Simulation summary

α-cristobalite SiO2(101) slab with single (Q3) silanols at a coverage of 4.9 nm⁻², O atom (bonded to C and Al) of intact adsorbed Al(OiPr)3, θ = 0.61 nm⁻² by HSE06 ΔSCF on r2SCAN+rVV10 geometries (remark: its lab check passed, but had no case like this) → O 1s XPS peak position on a binding-energy scale zeroed at the adsorbate-free surface's vacuum level and calibrated with one measured line 536.24 eV, O 1s CLS relative to the substrate component -1.71 eV